DFT results

near-interface Si dangling bond with three O neighbours in SiO2 on the polar 4H-SiC surfaces, 4.6 Å into the amorphous SiO2 from interface 1, the Si face, (0001), of 4H-SiC against SiO2, total charge +1, reaction: Si-H → bare Si + H on a nearby anion by HISS (remark: one path at one site in one model; the same calculation in HSE06 missed its lab check) → energy of the transition state relative to the neutral passivated site alone and a hole at the valence edge of 4H-SiC 2.46 eV